First-principles data

With rev-vdW-DF2, we obtain for the band of the C-C stretch of CH3 bonded to C (mixed with the rock of CH3 bonded to C; the higher in wavenumber of 2 such; 2 modes per cell) at the reacting site after the step O-H* + Hf(OEt)4 → O-Hf(OEt)3* + EtOH on hydroxylated (101) face of α-cristobalite SiO₂ with 4.9 OH nm⁻² present as single silanols (1.6 nm² supercell) (remark: not checked against measurements; the product may have lower forms) an IR intensity per cell with the field normal to the surface of 33 km/mol.
Calculations on the band of the bend of SiH bonded to two Cl and N (mixed with the bend of NH bonded to two Si; the higher in wavenumber of 2 such; one mode per cell) at the reacting site after the step N-H* + SiHCl3 → N-SiHCl2* + HCl on β-Si₃N₄(0001) with 6.0 NH₂/nm² and 6.0 NH/nm² (1.5 nm² supercell) with DFT-PBEsol (remark: not checked against measurements; the product may have lower forms; rough, from few k-points) yield an IR band intensity per simulation cell (sum over both field directions parallel to the surface) of 46 km/mol.
Calculations on the band of the rock of CH3 bonded to N (mixed with the antisymmetric N-C stretch of CH3 bonded to N; the 3rd highest in wavenumber of 3 such; 5 modes per cell) at the reacting site after the step SiMe2(NMe2)2 → SiMe2(NMe2)* + NMe2* on bare monoclinic HfO2(-111) (1.3 nm² cell) with DFT-PBEsol (remark: not checked against measurements; the product may have lower forms; rough, from few k-points) yield an IR band intensity per simulation cell (sum over both field directions parallel to the surface) of 56 km/mol.
Calculations on the band of the antisymmetric Si-Cl stretch of Cl bonded to Si (2 modes per cell) at the reacting site after the step SiHCl3(g) → SiCl3* + H* (at the two atoms of one dimer (bare Ge and bare Ge)) on Si(001)-2×1 surface without adsorbates (2.4 nm² supercell) with rev-vdW-DF2 (remark: not checked against measurements; the product may have lower forms) yield an IR intensity per cell with the field normal to the surface of 30 km/mol.
Calculations on the band of the bend of SiH bonded to three Mo (the lower in wavenumber of 2 such; one mode per cell) at the reacting site after the step SiH4 → SiH3* + H* on uncovered (110) face of molybdenum (1.1 nm² supercell) with rev-vdW-DF2 (remark: not checked against measurements; the product may have lower forms) yield an IR intensity per cell with the field normal to the surface of 1.1 km/mol.
Calculations on the band of the skeletal bend at CH bonded to two C and Pt (mixed with the rock of CH2 bonded to C and Ru; antisymmetric Pt-C stretch of CH3 bonded to Pt; one mode per cell) at the reacting site after the step Pt(MeCp)Me3 → C9H15Pt* + H* (Pt(MeCp)Me3 dissociates at a C-H bond of the ring's methyl) on Ru(0001), with a quarter layer of O in hcp hollows (2×2) (1.0 nm² supercell) with r2SCAN+rVV10 (remark: not checked against measurements; the product may have lower forms) yield an IR intensity per cell with the field normal to the surface of 8.7 km/mol.
With r2SCAN+rVV10, we obtain for the band of the rock of CH3 bonded to N (the 3rd highest in wavenumber of 3 such; one mode per cell) at the reacting site after the step SiMe3(NMe2) → SiMe3* + NMe2* on uncovered (110) face of tungsten (1.1 nm² supercell) (remark: not checked against measurements; the product may have lower forms) an IR intensity per cell with the field normal to the surface of 0.0 km/mol.
With HSE06-D3(BJ), we obtain for the band of the umbrella of CH3 bonded to N (mixed with the antisymmetric deformation of CH3 bonded to Si; 2 modes per cell) at the reacting site after the step SiMe3(NMe2) → SiMe3* + NMe2* on bare MgO(100) (1.4 nm² cell) (remark: not checked against measurements; the product may have lower forms) an IR intensity per cell with the field normal to the surface of 5.1 km/mol.
With rev-vdW-DF2, we obtain for the band of the symmetric C-H stretch of CH3 bonded to Si (2 modes per cell) at the reacting site after the step O-H* + O-SiMe2(NMe2)* → (O)2SiMe2* + HNMe2 (earlier: SiMe2(NMe2)2 binds at O-H and loses NMe2 as HNMe2) on hydroxylated α-Al₂O₃(0001) with a bridging OH density of 15.3 nm⁻² (1.4 nm² supercell) (remark: not checked against measurements; the product may have lower forms) an IR intensity per cell with the field normal to the surface of 16 km/mol.
Calculations on the band of the antisymmetric C-H stretch of CH3 bonded to N (2 modes per cell) at the reacting site after the step SiMe3(NMe2) → SiMe3* + NMe2* on uncovered (100) face of copper (1.0 nm² supercell) with DFT-PBEsol (remark: not checked against measurements; the product may have lower forms) yield an IR intensity per cell with the field normal to the surface of 1.4 km/mol.